Simulation summary

- Cs2ZnHfS4 (space group Fddd): r2SCAN+rVV10 shifted to the HSE06 gap refractive index along the a axis at 589 nm 2.15, refractive index n along [010] at λ = 589 nm 2.05, refractive index along the c axis at 589 nm 2.03
- K2AgCr2O8·2H2O (space group P-1): r2SCAN shifted to the HSE06 gap refractive index for 589 nm light polarised at an angle of 37° to the a-axis 1.95, refractive index at 589 nm at 11° to the c axis 2.02, index of refraction at 33° to the b-axis for a wavelength of 589 nm 2.27
- Pt2BaS3 (space group P41212): r2SCAN shifted to the HSE06 gap RI at 589 nm (polarization ⊥ c) 2.82, refractive index along the c axis at 589 nm 3.32
- NpSe2O6 (space group P21/c): r2SCAN shifted to the HSE06 gap refractive index at 589 nm nearly normal to the ab plane 1.93, refractive index n along [010] at λ = 589 nm 2.02, refractive index for 589 nm light polarised at an angle of 8° to the a-axis 2.02
- TcCs2I5Cl (space group I4mm): r2SCAN+rVV10 shifted to the HSE06 gap RI at 589 nm (polarization ⊥ c) 2.78, refractive index along the c axis at 589 nm 2.46
- HfCs2BrCl5 (space group I4mm): r2SCAN+rVV10 shifted to the HSE06 gap RI at 589 nm (polarization ⊥ c) 1.81, refractive index along the c axis at 589 nm 1.83
- Ti2Pb3O7 (space group I4/mmm): r2SCAN shifted to the HSE06 gap RI at 589 nm (polarization ⊥ c) 2.73, refractive index along the c axis at 589 nm 2.70
- CoNb2P6O21 (space group P21/c): r2SCAN+U shifted to the HSE06 gap refractive index for 589 nm light polarised at an angle of 8° to the a-axis 1.83, refractive index n along [010] at λ = 589 nm 1.84, refractive index at 589 nm nearly normal to the ab plane 1.91
- In2ZnS4 (space group R3m): r2SCAN+rVV10 shifted to the HSE06 gap RI at 589 nm (polarization ⊥ c) 2.67, refractive index along the c axis at 589 nm 3.08
- AmNpO5 (space group C2/c): r2SCAN shifted to the HSE06 gap refractive index n along [010] at λ = 589 nm 2.52, refractive index at 589 nm at 21° to the c axis 2.67, refractive index for 589 nm light polarised at an angle of 47° to the a-axis 2.77
- LiGdCu2F8 (space group I222): r2SCAN shifted to the HSE06 gap refractive index along the a axis at 589 nm 1.51, refractive index n along [010] at λ = 589 nm 1.51, refractive index along the c axis at 589 nm 1.54
- C20H14F4I2N4O2 (space group P-1): r2SCAN+rVV10 shifted to the HSE06 gap refractive index at 589 nm at 37° to the c axis 1.69, index of refraction at 26° to the b-axis for a wavelength of 589 nm 1.77, refractive index for 589 nm light polarised at an angle of 53° to the a-axis 2.03
- HfCu2Fr2Se4 (space group C222): r2SCAN+rVV10 shifted to the HSE06 gap refractive index along the a axis at 589 nm 2.51, refractive index n along [010] at λ = 589 nm 2.37, refractive index along the c axis at 589 nm 2.51
- ScSrH5 (space group C2/c): r2SCAN shifted to the HSE06 gap refractive index along the a axis at 589 nm 2.09, refractive index n along [010] at λ = 589 nm 2.10, index of refraction at 589 nm for light polarized perpendicular to the ab-plane 2.16
- HgCs2I2F2 (space group I4/mmm): r2SCAN shifted to the HSE06 gap + spin-orbit coupling RI at 589 nm (polarization ⊥ c) 1.84, refractive index along the c axis at 589 nm 2.17
- AlAuBr3Cl (space group P1): r2SCAN+rVV10 shifted to the HSE06 gap refractive index for 589 nm light polarised at an angle of 43° to the a-axis 1.81, refractive index at 589 nm at 12° to the c axis 1.88, index of refraction at 36° to the b-axis for a wavelength of 589 nm 1.99
- TaInBa2S6 (space group P21/c): r2SCAN+rVV10 shifted to the HSE06 gap n(589 nm) nearly ⊥ bc 3.72, refractive index at 589 nm at 7° to the c axis 3.76, refractive index n along [010] at λ = 589 nm 3.81
- C7H6CuN4 (space group Cmcm): r2SCAN+rVV10 shifted to the HSE06 gap refractive index along the a axis at 589 nm 1.77, refractive index n along [010] at λ = 589 nm 1.62, refractive index along the c axis at 589 nm 1.87
- C7H9N3O (space group P21/c): r2SCAN+rVV10 shifted to the HSE06 gap refractive index at 589 nm at 24° to the c axis 1.71, refractive index for 589 nm light polarised at an angle of 39° to the a-axis 1.92, refractive index n along [010] at λ = 589 nm 2.11
- WTh3N6 (space group Cmc21): r2SCAN shifted to the HSE06 gap refractive index along the a axis at 589 nm 2.71, refractive index n along [010] at λ = 589 nm 2.71, refractive index along the c axis at 589 nm 2.76
- NaLa2InSe4 (space group P2/m): r2SCAN+rVV10 shifted to the HSE06 gap refractive index for 589 nm light polarised at an angle of 42° to the a-axis 3.00, refractive index n along [010] at λ = 589 nm 3.02, refractive index at 589 nm at 23° to the c axis 3.02
- Li2MnSiS4 (space group Pna21): r2SCAN shifted to the HSE06 gap refractive index along the a axis at 589 nm 2.12, refractive index n along [010] at λ = 589 nm 2.10, refractive index along the c axis at 589 nm 2.13
- YPbNaBr6 (space group P-31c): r2SCAN shifted to the HSE06 gap + spin-orbit coupling RI at 589 nm (polarization ⊥ c) 2.08, refractive index along the c axis at 589 nm 2.07
- TlLiKF5 (space group C2/c): r2SCAN shifted to the HSE06 gap refractive index at 589 nm at 7° to the c axis 1.46, refractive index n along [010] at λ = 589 nm 1.48, n(589 nm) nearly ⊥ bc 1.48
- C15H12N2OS (space group P-1): r2SCAN+rVV10 shifted to the HSE06 gap index of refraction at 41° to the b-axis for a wavelength of 589 nm 1.73, refractive index for 589 nm light polarised at an angle of 47° to the a-axis 2.01, refractive index for 589 nm light polarised at an angle of 53° to the a-axis 2.11
- V2AlLaO8 (space group P-3m1): r2SCAN shifted to the HSE06 gap RI at 589 nm (polarization ⊥ c) 2.02, refractive index along the c axis at 589 nm 2.04
- MgCuP2O7 (space group P21/c): r2SCAN shifted to the HSE06 gap refractive index at 589 nm at 44° to the c axis 1.61, refractive index n along [010] at λ = 589 nm 1.72, refractive index for 589 nm light polarised at an angle of 21° to the a-axis 1.73
- RuPbTeO6 (space group P312): r2SCAN shifted to the HSE06 gap RI at 589 nm (polarization ⊥ c) 2.89, refractive index along the c axis at 589 nm 2.33
- RbCsSeS (space group P3m1): r2SCAN+rVV10 shifted to the HSE06 gap RI at 589 nm (polarization ⊥ c) 1.83, refractive index along the c axis at 589 nm 2.11
- K2Pb3C3O9F2 (space group P63/mmc): r2SCAN shifted to the HSE06 gap + spin-orbit coupling RI at 589 nm (polarization ⊥ c) 1.99, refractive index along the c axis at 589 nm 1.78
- C5H5O3N (space group P-1): r2SCAN+rVV10 shifted to the HSE06 gap refractive index for 589 nm light polarised at an angle of 50° to the a-axis 1.48, index of refraction at 31° to the b-axis for a wavelength of 589 nm 1.81, refractive index at 589 nm at 53° to the c axis 1.90
- Y2O6S (space group C2/c): r2SCAN shifted to the HSE06 gap refractive index along a* (λ = 589 nm) 1.83, refractive index along the c axis at 589 nm 1.88, refractive index n along [010] at λ = 589 nm 1.88